First-principles data

Within r2SCAN molecular dynamics, one impact of a neutral 25 eV He atom on adsorbate-free monoclinic HfO2(-111) (incident along the normal, aimed at a point 0.1 Å from the highest Hf atom, on a line that passes 1.69 Å from O at the top and 0.10 Å from Hf 0.9 Å below the top, slab at 0 K, at the moment of the greatest force on the projectile) (remark: one trajectory, not a mean) is found to have a net force on the projectile of 102.9 eV/Å, a projectile–nearest Hf distance of 1.01 Å, a projectile depth coordinate measured from the host's highest atom (positive into the solid) of -0.10 Å and a kinetic energy (KE) of the impinging particle of 0.15 eV. Within r2SCAN molecular dynamics, one impact of a neutral 4 eV Xe atom on Pt(111) without adsorbates (incident at 45° from the normal, on a line that passes 1.40 Å from Pt at the top and 1.12 Å from Pt at the top, slab at 0 K, at the moment of the greatest force on the projectile) (remark: one trajectory, not a mean) is found to have a net force on the projectile of 4.7 eV/Å, a projectile–nearest Pt distance of 2.45 Å, a projectile depth coordinate measured from the host's highest atom (positive into the solid) of -1.95 Å and a kinetic energy (KE) of the impinging particle of 1.96 eV.